DFT (r2SCAN) run on LaCoRuP2 (I-4m2, No. 119) finished: minimum Co–P interatomic distance = 2.26 angstrom, minimum Ru–P interatomic distance = 2.26 angstrom, minimum La–P interatomic distance = 3.19 angstrom